Calculated properties

We ran dielectric-dependent r²SCAN hybrid on r²SCAN geometries on O_i at the interstitial-type Frank partial in Si (Fd-3m) (Burgers vector 1/3⟨111⟩, line along ⟨110⟩, fault plane (111), core structure: 5/7 ring, with every atom fourfold, one defect per 15.4 Å of line) (remark: the same calculation in r2SCAN missed its lab check) and found that its Eb to the dislocation (q = 0, Eb > 0 attractive) is 1.42 eV.